CeC₃O₆H₃ (R3m, No. 160), neutral oxygen vacancy (V_O) (3-fold site), periodic cell with 26 atoms; HISS; net spin moment of the cell: 2 μB; largest spin moment on one atom: 0.951 μB
K2B2ZrO6 (R-3m), Ca substituting for K, 1 in 8; r²SCAN; net spin moment of the cell: 1 μB; largest spin moment on one atom: 0.386 μB
potassium gadolinium telluride KGdTe₂ (R3̄m, No. 166), neutral gadolinium vacancy (V_Gd), periodic cell with 28 atoms; r²SCAN; net spin moment of the cell: 39 μB; largest spin moment on one atom: 6.788 μB
Mg₃Cd₃S₅Se (Pm, No. 6), neutral magnesium vacancy (V_Mg) (site 1 of 3), periodic cell with 24 atoms; TASK (remark: doubtful: the moment doesn't fit the electron count, so bands are partly filled on this k-mesh); net spin moment of the cell: 1.523 μB; largest spin moment on one atom: 0.342 μB
FeCl4 (Cmmm), neutral Cl vacancy (2-fold site), 40-atom cell; rVV10 (remark: doubtful); net spin moment of the cell: 0.000 μB; largest spin moment on one atom: 2.860 μB
inverse perovskite Ce₃AlC, zinc substitutional on aluminum (Zn_Al), 1 out of 8; HSE (remark: doubtful); net spin moment of the cell: 23.85 μB
In₅AlP₅Sb (P3m1, No. 156), neutral aluminum vacancy (V_Al), periodic cell with 48 atoms; r²SCAN (remark: doubtful: the moment doesn't fit the electron count, so bands are partly filled on this k-mesh); net spin moment of the cell: 1.444 μB; largest spin moment on one atom: 0.372 μB
Mg3Cd3Zn2S8 (P-4), neutral Zn vacancy (site 2 of 2), 32-atom cell; mBEEF; net spin moment of the cell: 2 μB; largest spin moment on one atom: 0.311 μB
potassium lithium fluoride KLi₂F₃ (I4/mmm, No. 139), neutral lithium vacancy (V_Li), periodic cell with 54 atoms; WC; net spin moment of the cell: 1 μB; largest spin moment on one atom: 0.115 μB
HfSn3S8 (Pm), Nb substituting for Sn (site 2 of 3), 1 in 6; r2SCAN+rVV10 (remark: doubtful); net spin moment of the cell: 0.333 μB; largest spin moment on one atom: 0.195 μB
tin sesquioxide (Sn₂O₃), phosphorus substitutional on tin (P_Sn) (6-fold site) in a sheet, 1 out of 12; r²SCAN (remark: doubtful); net spin moment of the cell: 0.333 μB; largest spin moment on one atom: 0.012 μB
potassium nickel iridium chloride KNiIrCl₆ (P312, No. 149), neutral hydrogen in an interstitial position (Hᵢ), periodic cell with 27 atoms; r²SCAN; net spin moment of the cell: 5 μB; largest spin moment on one atom: 1.582 μB
Cd4SeTe3 (Pc), Bi substituting for Te (site 2 of 3), 1 in 12; r2SCAN+rVV10 (remark: doubtful); net spin moment of the cell: 1 μB; largest spin moment on one atom: 0.292 μB
Ca₄AsS₂Cl (I4/mmm, No. 139), silicon substitutional on arsenic (Si_As), 1 out of 4; B3PW91; net spin moment of the cell: 1 μB
delafossite ScCuO2 (R-3m), As substituting for O, 12.5% As; HSE; net spin moment of the cell: 1 μB; largest spin moment on one atom: 0.230 μB
calcium copper tungsten oxide CaCuW₂O₈ (P1̄, No. 2), neutral hydrogen in an interstitial position (Hᵢ), periodic cell with 36 atoms; r²SCAN (remark: doubtful); net spin moment of the cell: 2 μB; largest spin moment on one atom: 0.597 μB
intermetallic WNiAl₂ (Fm3̄m, No. 225), manganese substitutional on nickel (Mn_Ni), 25% Mn substitution; r²SCAN (remark: doubtful); net spin moment of the cell: 5.874 μB
MgVO3 (Cmcm), Al substituting for Mg, 1 in 6; r²SCAN; net spin moment of the cell: 7 μB; largest spin moment on one atom: 1.423 μB
Hf₂SnS₄Se₂ (P3m1, No. 156), phosphorus substitutional on sulfur (P_S) (site 4 of 4), 1 out of 16; r2SCAN+D3(BJ) (remark: doubtful: the moment doesn't fit the electron count, so bands are partly filled on this k-mesh); net spin moment of the cell: 0.750 μB; largest spin moment on one atom: 0.237 μB
Sr2Ag2NiO2Se2 (I4/mmm), neutral Ag vacancy, 36-atom cell; GGA-PBEsol (remark: doubtful); net spin moment of the cell: 2.055 μB; largest spin moment on one atom: 0.434 μB
KBr3 (R-3m), Te substituting for Br (2-fold site), 1 in 24; HSE; net spin moment of the cell: 1 μB; largest spin moment on one atom: 0.523 μB
rutile NiF2 (P42/mnm), Cl substituting for F, 1 in 16; GGA-PBEsol; net spin moment of the cell: 0.000 μB; largest spin moment on one atom: 1.604 μB
KSbP₂O₈ (R3̄, No. 148), arsenic substitutional on oxygen (As_O) (4-fold site), 1 out of 32; GGA-PBEsol; net spin moment of the cell: 1 μB; largest spin moment on one atom: 0.342 μB
rocksaline MgMoN₂, sodium substitutional on molybdenum (Na_Mo), 1 out of 8; BEEF-vdW (remark: doubtful: the moment doesn't fit the electron count, so bands are partly filled on this k-mesh); net spin moment of the cell: 0.894 μB; largest spin moment on one atom: 0.214 μB
scandium iridium oxide Sc₃IrO₆ (R3̄, No. 148), neutral scandium vacancy (V_Sc), periodic cell with 40 atoms; r²SCAN (remark: doubtful: two programs disagree under PBEsol); net spin moment of the cell: 3 μB
hexagonal WO3 (P6/mmm), Ti substituting for W, 16.7% Ti; rev-vdW-DF2 (remark: doubtful); net spin moment of the cell: 0.115 μB; largest spin moment on one atom: 0.017 μB
cesium sodium hydride CsNa₂H₃ (Immm, No. 71), lead substitutional on sodium (Pb_Na), 1 out of 18; r2SCAN+rVV10; net spin moment of the cell: 1 μB; largest spin moment on one atom: 0.070 μB
uranium manganese oxide UMnO₄ (Imma, No. 74), neutral manganese on the uranium site (Mn_U), periodic cell with 24 atoms; GGA-PBEsol; net spin moment of the cell: 21 μB; largest spin moment on one atom: 3.763 μB
CaIn2SnO6 (R3), neutral In vacancy (site 1 of 2), 30-atom cell; DD-r2SCANH; net spin moment of the cell: 3 μB
Cs3Ag2Cl3Br2 (Fmmm), Se substituting for Cl (next to 6 Cs), 1 in 9; DD-r2SCANH; net spin moment of the cell: 1 μB; largest spin moment on one atom: 0.939 μB
yttrium scandium oxide YScO₂ (R3̄m, No. 166), bismuth substitutional on scandium (Bi_Sc), 1 out of 7; r²SCAN (remark: doubtful: the moment doesn't fit the electron count, so bands are partly filled on this k-mesh); net spin moment of the cell: 1.111 μB; largest spin moment on one atom: 0.059 μB
pyrite-type SnO2 (Pa-3), Zn substituting for Sn, 1 in 16; r2SCAN+rVV10; net spin moment of the cell: 2 μB; largest spin moment on one atom: 0.189 μB